Simulation summary

r2SCAN+rVV10 gives HfCl4 adsorbed on TiN(111), with a full layer of F in the places of the next N (coverage 1.08 per nm², intact) (remark: an idealized termination; at best metastable, as a reacted form is lower in r2SCAN+rVV10) a shortest nonbonded distance from Hf of the adsorbed species to F of the substrate surface of 3.40 Å and a largest Δd(Hf-Cl) on adsorption of 0.003 Å.